Compound  Case  Functional  Remark  Result
amorphous Ga-Zn oxide (Ga:Zn = 1:1)  O atom (bonded to 2 Ga and 1 Zn; 2.85 Å from the defect) at interstitial H (charge -1; as a hydroxyl; nearest metals Zn at 2.3 Å, Zn at 2.5 Å, Zn at 2.6 Å, Zn at 2.6 Å and Ga at 2.8 Å)  LAK on r2SCAN geometries  such values missed their lab check; a learned potential made the glass; metals trap two of the electrons  ¹⁷O quadrupole coupling constant (C_Q) 5.53 MHz
amorphous Al2O3 between W(110) electrodes with 6.2 more O per nm²  O atom (bonded to 1 Al at 1.84 Å and 3 W at 2.10 to 2.21 Å; 3.3 Å from the defect's centre; 1.3 Å outside the electrode's outer plane) at an O vacancy (1.4 Å outside the electrode's outer plane) in a stack  PBEsol ΔSCF on r2SCAN geometries  atoms' shifts narrowly missed their lab check; one small model of the interface; the stack has a lower, rebuilt form; the oxide's binding energies are probably too high  Fermi-level-referenced O 1s binding energy (calibrated with one measured line) 531.66 eV
clean Ir(111)  ordered monolayer of the alkyne C6H10 (R-C≡CH → RCC* + ½ H2, R = butyl), 3.93 molecules per nm², 1 per cell  rev-vdW-DF2  not checked against measurements  bare-surface work function Φ_0 5.78 eV
third transition state in the aqueous cleavage of the Si-O bond of Si(OH)3-OGa(OH)2(H2O) (a cluster model of a silicate of Ga) by HF with H3O⁺  3 further explicit waters, etchant at 1 mol/L, its parts already together, associative path; at this point: H transfer  B3LYP-D4/C-PCM  -  Si-O bond distance (bond to the leaving group) 1.680 Å; magnitude of the imaginary frequency ν‡ 502 1/cm
reaction Sc(cyclo[CCHCHCHCH])(Cp)* → Sc(Cp)* + cyclo[CCHCHCHCH]* on Sc/Si-terminated ScSi(010) (axes c < a < b)  -  r2SCAN+rVV10//rev-vdW-DF2  the same calculation in rev-vdW-DF2 missed its lab check; a much lower path may exist; no saddle, and the path may rise further  maximum energy along the proposed reaction path, relative to the adsorbed reactant 2.47 eV
H-covered 3C-SiC(001)(2×1)  reaction NH2(g) + H* → NH3(g) (abstraction by a radical) at a surface Si atom, 1.52 nm² cell  r2SCAN+rVV10  this method missed its lab check on barriers; a higher saddle may lie on the way; an electron probably moves on adsorption; other bonds change too; the surface has already gained unpaired spins  ΔE‡ (from the adsorbed state) 1.79 eV
CO on F-terminated TiN(111), with a full F layer occupying the next N layer's sites  coverage 1.08 per nm², intact  r2SCAN+rVV10  not checked against measurements; an idealized termination; a bond of the surface opens  E_ads (negative for stable adsorption) -0.20 eV
saddle point for N migration into the Mo(111) surface  the most weakly bound atom of an adsorbed layer of 9.7 N atoms/nm² (5 per cell), with the others left on the surface, between its most stable site on the surface and that up to 2.15 Å deep  rev-vdW-DF2  the layer reconstructs the surface, and other reconstructions may be lower; a whole plane shifted sideways, so it may depend on the slab's size; the saddle leads to a state with another adatom moved  signed vertical distance of N above the clean slab's top atoms -2.34 Å; shortest N–Mo distance 1.99 Å; minimum separation between this N and the remaining N adatoms 3.30 Å; q_Bader(N) -1.43 e